Computed values

r²SCAN+rVV10 run on cubic CaF2 (111) with a tetragonal PtS (101) overlayer finished: work of separation = 0.596 J/m², shortest distance across = 2.07 Å, interface dipole = 0.982 eV
r²SCAN+rVV10 run on Sb(0001) on BaO-ended BaZrO3(001) (cubic perovskite structure) (remark: this method failed a lab check: a work of adhesion's change between two substrates) finished: work of separation = 0.310 J/m², work of adhesion (at most twice the metal's surface energy) = 0.310 J/m²
r²SCAN+rVV10 run on monoclinic HfO2 (11-1) with an orthorhombic KAs (001) overlayer finished: work of separation = 0.437 J/m², shortest distance across = 2.61 Å, interface dipole = -1.15 eV
r²SCAN+rVV10 run on cubic TiC (100) with a cubic Ti3AlN (100) overlayer finished: work of separation = 2.88 J/m², shortest distance across = 2.06 Å, contact potential = -0.415 eV
r²SCAN+rVV10 run on orthorhombic SrCaSn (100) with a hexagonal Mg (10-10) overlayer (remark: this method failed a lab check: work of separation) finished: work of separation = 0.939 J/m²
r²SCAN+rVV10 run on Fm-3m Au(100) on I-42d CuBSe2(110) (remark: this method failed a lab check: work of separation) finished: work of separation = 1.02 J/m²
r²SCAN+rVV10 run on cubic YAg (110) with a cubic InTe (100) overlayer, lattice match 4 finished: work of separation = 1.66 J/m², shortest distance across = 2.92 Å, contact potential = 1.01 eV
r²SCAN+rVV10 run on orthorhombic SnWO4 (010) with a cubic Pd (111) overlayer (remark: this method failed a lab check: work of separation) finished: work of separation = 1.44 J/m²